formula, symmetry, system, method, remark, "isotropic principal value of the elastic dipole (positive if it expands the crystal) (charge -1, Fermi level at the valence band top) [eV]"
zinc-blende GaP, F-43m, "Rh on Ga's site, in its lowest form at each charge", r2SCAN, the spin is unsure; not checked against measurements, -1.4